Computed values

compound; system; functional; Pt-Si distance (new bond, first product) [angstrom]; Mayer bond order (MBO) of the newly formed Pt–Si bond in the first product; q_Hirshfeld(Pt) in product 1 [e]; H-C distance (new bond, second product) [angstrom]; Mayer bond order of the second product's new hydrogen–carbon bond
gas-phase silylation Pt(CH3)2(cod) + SiH2Cl2 → Pt(SiHCl2)(CH3)(cod) + CH4; cod: 1,5-cyclooctadiene; ωB97X-D3(BJ); 2.28; 0.92; 0.25; 1.10; 1.00